crystal, symmetry, case, theory, result
Zr4CuO2, "Cmcm, No. 63", face: (0 1 0), r2SCAN meta-GGA, surface energy of the most stable (010) termination 1.58 J/m^2; work function of the most stable (010) termination 3.39 eV
Ti3AlO, Cmcm, face: (0 1 0), r2SCAN meta-GGA, surface energy of the most stable (010) termination 1.72 J/m^2; work function of the most stable (010) termination 3.81 eV
Y2B3C2, "Cmmm, No. 65", face: (0 1 0), r2SCAN meta-GGA, surface energy of the most stable (010) termination 1.63 J/m^2
Th2Cu2In, "Cmmm, No. 65", face: (0 1 0), DFT (PBEsol), surface energy of the most stable (010) termination 1.26 J/m^2
ZrGe2 (zirconium digermanide), "Cmcm, No. 63", face: (0 1 0), r2SCAN meta-GGA, surface energy of the most stable (010) termination 1.23 J/m^2; work function of the most stable (010) termination 5.23 eV